Simulation summary

| formula | symmetry | system | method | remark | result |
|---|---|---|---|---|---|
| dissociation of adsorbed CCCC into 2 adsorbed C2 on the Al/Ni-terminated NiAl(110) surface | - | - | RPBE//rev-vdW-DF2 | not checked against measurements | ΔE_rxn (species adsorbed separately) -0.49 eV |
| gaseous Ta(NtBu)H2 | - | name: (tert-butylimido)dihydridotantalum | binary-encounter-Bethe (BEB) theory on Hartree-Fock orbitals with an ωB97M-V threshold | not checked against measurements; Hartree-Fock's electronic state may differ from DFT's | peak total electron-impact ionisation cross-section 18.5 Å²; electron energy at the ionization cross section maximum 72 eV |
| a-SiO2 terminated by OH at an areal density of 4.1 nm⁻² | - | band of the Si-C stretch of CH2 bonded to C and Si (mixed with the skeletal bend at Si bonded to C, two Cl and O; one mode per cell) at the reacting site after the step O-H* + Si(nPr)Cl3 → O-Si(nPr)Cl2* + HCl, 1.5 nm² per periodic cell | rev-vdW-DF2 | such values missed their lab check in r2SCAN+rVV10; one small patch, and a learned potential made the glass; the product may have lower forms | harmonic wavenumber 764 cm⁻¹ |
| gas-phase dissociative ionization e⁻ + ZnMe(O2CH) → ZnMe⁺ + O2CH + 2 e⁻ | - | - | PBE0-D3(BJ)//ωB97X-D3(BJ) | not checked against measurements | 0 K thermochemical threshold energy 11.72 eV |
| thermal ALD of Ru on Ru(0001) from Ru(C6H6)(tmm), then NH3, then H2 | - | doses: 10 Pa for 2 s then 100 Pa for 10 s then 100 Pa for 10 s, with 5 s purges, tmm: trimethylenemethane | a mean-field microkinetic model on r2SCAN+rVV10//rev-vdW-DF2 (worse than guessing on published processes) | this model missed its lab check; the model has no sink for the precursor's carbon, so any that stays limits growth | lower bound of the atomic layer deposition temperature window, scanned over 50–400 °C 325 °C |
| Ag substituting for one Al atom at a depth of 2.2 Å in Al/Ir-terminated IrAl(110) | - | - | r2SCAN+rVV10 on rescaled rev-vdW-DF2 geometries | the same calculation in rev-vdW-DF2 missed its lab check on pure metals | substitution energy of Ag for Al relative to bulk Ag and bulk Al 3.98 eV; energy of segregation from the corresponding site 4.4 Å deep to this site (negative if favorable) 0.28 eV |
| amorphous InGaZnO4 of low density (5.53 g/cm³) | - | O atom (bonded to 4 In; 3.59 Å from the defect) at an O vacancy (charge 0; the missing O was bonded to 2 In and 1 Zn; nearest metals In at 1.6 Å, In at 1.9 Å, Zn at 3.4 Å, Zn at 3.4 Å and Zn at 3.5 Å) | DFT (r2SCAN) | such values missed their lab check; a learned potential made the glass | nuclear quadrupole coupling constant C_Q of ¹⁷O 2.15 MHz; quadrupolar asymmetry 0.43 |
| diamond cubic Si | Fd-3m | interstitial Zn, charge +1, spin 1/2, about Td symmetry, nucleus: Si with 4 Si at 2.35 to 2.36 Å, 4.72 Å from the atom with the most spin, mean of 4 alike | PBEsol on HSE06 geometries | probably depends on the cell's size | N↑ − N↓ in the atom's Voronoi cell 0.003 electrons |
| monoclinic gallium sesquioxide | - | N_O-N_O pair, spin-1/2 center with net charge -1 and nearly C_2h symmetry, on one oxygen site with 3 Ga neighbors at 1.87 Å on average and another with 3 at 1.87 Å on average | PBEsol on HSE06 geometries | this charge is never the stable one | total spin population on the Ga atoms 0.01 electrons; total spin population on the N atoms 0.92 electrons; total spin population on the O atoms 0.07 electrons |
| MgO | Fm-3m | interstitial Cr | DFT (r2SCAN) | a lower state may be missing | number of unpaired electrons (q = +3) 3; number of unpaired electrons (q = +2) 4; number of unpaired electrons (q = +1) 5; number of unpaired electrons (q = 0) 4; local magnetic moment on the Cr atom in charge state +3, within its PAW sphere 2.58 μB; local magnetic moment on the Cr atom in charge state +2, within its PAW sphere 3.20 μB |
| Si impurity at the fcc Rh Σ9 (221)[1-10] symmetric tilt GB | - | substitutional (Rh replaced), solute loading 2.31 atoms per nm² | LAK + Landauer transport | the same calculation in r2SCAN missed its lab check on pure metals' clean boundaries; may not be converged | ΔγGB (specific resistance change from the clean GB) 0.072 fΩ m²; specific resistance 0.469 fΩ m²; average reflection probability R 51.6 %; areal Landauer conductance 1.101 ×10¹⁵ S/m² |
| reactant-side complex along the gas-phase abstraction path from Al(CH3)3 + CH3 to Al(CH2)(CH3)2 + CH4 | - | in the doublet electronic state | r2SCAN-D4//ωB97X-D3(BJ) | not checked against measurements | enthalpy minus the summed enthalpies of the isolated reactants, all at 298 K -28.4 kJ/mol |